| crystal | symmetry | functional | magnetic moment per atom [μ_B/atom] |
|---|---|---|---|
| Sn3Ge5O12 | R-3 | r2SCAN meta-GGA | 0.0 |